Computed values

monoclinic Mg₂Rh₂Ga₃ (C2/m, monoclinic) | r2SCAN | mean atomic volume: 16.6 Å3/atom
hexagonal Ca₃CoGa₃Ge₂ (P-62m, hexagonal) | r2SCAN | mean atomic volume: 19.9 Å3/atom